Relaxed structures from a DFT study of the aqueous cleavage of the Zr-O bond of Zr(OH)3-OZr(OH)3 (a cluster model of ZrO2) by H3PO4; 3 further explicit waters

They can include metastable forms and fragments. Learned potentials proposed many of the starting structures.

An intermediate (15 H, 14 O, 1 P and 2 Zr atoms, singlet), relaxed in B3LYP-D4 in a continuum of water:
32
pbc="F F F"
O 0.546 -2.441 1.664
Zr 0.73 -0.484 2.264
O 0.135 1.734 2.395
O 2.734 1.613 -1.847
O 1.607 0.173 0.638
Zr 1.015 0.908 -1.12
O 0.052 1.735 -3.056
O 2.223 -0.601 3.553
O -1.583 0.233 -4.504
O -0.936 -0.25 -1.085
P -0.383 -1.531 -1.792
O -0.381 -2.737 -0.764
O 1.074 -1.068 -2.078
O -1.161 -1.971 -2.996
O -1.442 -0.475 1.464
O -0.63 -0.599 4.165
O 0.075 2.451 -0.121
H 1.238 -3.094 1.85
H 2.344 -0.849 4.479
H 3.09 1.779 -2.73
H 0.647 2.189 -3.672
H -0.665 1.971 2.889
H -1.526 -0.223 4.154
H -1.381 -0.39 0.463
H 0.016 -2.584 0.16
H -1.506 -0.624 -4.004
H -1.957 -1.278 1.637
H 0.037 2.119 1.461
H -0.588 1.2 -3.615
H -0.248 -0.372 5.028
H -2.51 0.501 -4.411
H -0.667 2.964 -0.47

An intermediate (15 H, 14 O, 1 P and 2 Zr atoms, singlet), relaxed in B3LYP-D4 in a continuum of water:
32
pbc="F F F"
O -1.949 -1.797 0.212
Zr -1.448 -0.149 1.698
O 0.455 -1.391 1.753
O -1.087 0.763 3.441
O -0.555 1.063 0.444
Zr 0.507 1.848 -1.043
O 2.133 2.362 -2.712
O 1.124 3.584 -0.249
O 2.457 0.982 -0.014
O -0.231 -2.342 -1.638
P 1.027 -1.51 -1.682
O 1.887 -1.578 -0.42
O 0.75 -0.024 -2.029
O 1.871 -2.114 -2.919
O -3.38 0.367 1.485
O -2.008 -1.967 3.114
O -0.969 2.548 -2.208
H -2.822 -1.751 -0.206
H 0.409 -2.262 2.175
H -1.292 0.503 4.349
H 2.09 1.851 -3.537
H 1.98 3.939 0.023
H 2.398 -0.014 -0.059
H -2.442 -1.745 3.954
H 1.023 -1.496 0.923
H -1.278 -2.019 -0.521
H -3.978 0.135 0.762
H -2.531 -2.686 2.724
H 2.216 3.292 -2.978
H 2.723 -1.67 -3.063
H 2.568 1.211 0.922
H -1.649 2.068 -2.701

An intermediate (15 H, 14 O, 1 P and 2 Zr atoms, singlet), relaxed in B3LYP-D4 in a continuum of water:
32
pbc="F F F"
O 2.372 0.489 -0.653
Zr 1.008 0.072 -2.157
O -0.268 -1.481 -1.94
O 2.243 -0.721 -3.422
O -0.507 1.019 -0.518
Zr -0.284 1.073 1.905
O 1.603 2.119 1.221
O 0.074 1.011 3.846
O -1.184 2.824 1.799
O -1.85 -0.212 1.755
P -2.875 -0.908 0.785
O -2.562 -2.475 0.916
O -4.29 -0.701 1.216
O -2.53 -0.453 -0.638
O 0.333 1.649 -3.18
O 0.038 -2.812 0.348
O 1.106 -0.623 1.425
H 3.318 0.374 -0.83
H -1.179 -1.282 -1.629
H 2.878 -1.088 -4.046
H 2.027 1.647 0.437
H 0.419 0.301 4.404
H -1.351 3.505 1.134
H 0.493 -3.667 0.325
H -1.612 -2.701 0.72
H 0.703 -1.489 1.134
H 0.043 -2.445 -0.581
H 0.692 1.908 -4.042
H 1.499 3.052 0.978
H -0.711 1.929 -0.795
H -1.4 0.477 -0.627
H 1.755 -0.391 0.71

An intermediate (15 H, 14 O, 1 P and 2 Zr atoms, singlet), relaxed in B3LYP-D4 in a continuum of water:
32
pbc="F F F"
O 2.51 0.598 -0.402
Zr 1.17 -0.102 -1.796
O 0.498 -1.812 -0.707
O 2.381 -1.144 -2.963
O -0.324 0.972 -0.229
Zr -0.413 0.62 2.192
O 1.642 1.414 1.856
O -0.321 0.19 4.123
O -1.133 2.43 2.279
O -2.025 -0.465 1.568
P -2.775 -1.043 0.311
O -1.991 -2.385 -0.07
O -4.191 -1.398 0.618
O -2.556 -0.04 -0.836
O 1.013 1.559 -2.91
O -0.869 -0.589 -2.812
O 0.762 -1.244 1.766
H 3.453 0.386 -0.453
H 0.916 -2.644 -0.976
H 2.743 -2.035 -2.86
H 2.061 1.115 0.963
H -0.493 0.778 4.872
H -1.231 3.37 2.092
H -1.088 -0.016 -3.564
H -1.039 -2.202 -0.352
H 0.722 -1.548 0.789
H -1.623 -0.485 -2.162
H 0.289 1.982 -3.39
H 1.748 2.376 1.918
H -0.25 1.93 -0.377
H -1.281 0.701 -0.52
H 1.694 -1.27 2.035

The products' complex (15 H, 14 O, 1 P and 2 Zr atoms, singlet), relaxed in B3LYP-D4 in a continuum of water:
32
pbc="F F F"
O 3.455 -1.305 1.525
Zr 1.791 0.314 1.562
O 3.102 1.757 1.523
O 1.712 -0.072 3.505
O 0.498 -1.492 1.173
Zr -1.731 -0.151 -2.124
O -0.611 1.687 -1.234
O -2.166 1.194 -3.544
O -2.584 -1.696 -3.032
O -1.688 -1.127 -0.102
P -2.927 -0.378 0.499
O -4.016 -1.226 1.058
O -2.385 0.564 1.662
O -3.315 0.479 -0.744
O 2.032 -0.002 -0.639
O 0.074 1.449 1.319
O 0.246 -0.751 -2.296
H 3.623 -1.765 0.686
H 3.748 2.374 1.162
H 1.398 -0.815 4.037
H -0.316 1.615 -0.28
H -2.101 2.158 -3.558
H -3.045 -1.847 -3.867
H -0.383 -1.375 0.681
H 2.55 0.673 -1.104
H -1.107 2.517 -1.298
H 1.304 -0.326 -1.296
H 3.44 -1.99 2.213
H -1.45 0.918 1.525
H 0.1 2.36 1.653
H 0.333 -2.082 1.924
H 0.42 -1.658 -2.588

An intermediate (15 H, 14 O, 1 P and 2 Zr atoms, singlet), relaxed in B3LYP-D4 in a continuum of water:
32
pbc="F F F"
O -1.849 -0.362 3.819
Zr -0.266 -0.716 2.649
O -0.859 -2.419 1.663
O 0.92 -1.322 4.1
O -1.263 0.38 1.018
Zr -0.602 1.216 -0.806
O 0.256 1.914 -2.771
O -2.065 2.505 -1.04
O 0.878 0.173 -4.63
O -1.534 -0.473 -1.822
P -0.319 -1.45 -1.842
O -0.597 -2.685 -0.899
O 0.756 -0.523 -1.18
O 0.048 -1.973 -3.197
O 0.663 1.366 2.739
O 1.586 -0.977 1.263
O 0.886 2.158 0.227
H -2.736 -0.076 3.563
H -0.631 -3.286 2.031
H 1.807 -1.423 4.464
H -0.165 2.676 -3.199
H -2.784 2.829 -1.596
H 2.326 -0.377 1.446
H 1.834 0.108 -4.776
H -0.714 -2.517 0.104
H 0.619 -0.677 -4.183
H 1.503 1.446 3.217
H 0.811 1.751 1.817
H 0.527 1.271 -3.503
H 1.363 -0.852 0.295
H -2.219 0.212 1.048
H 1.821 2.102 -0.019
